Simulation summary

[DFT-LDA] BaMgPt2In (space group F222): average DOS within approximately ±0.4 eV of the Fermi level = 0.468 states/eV per atom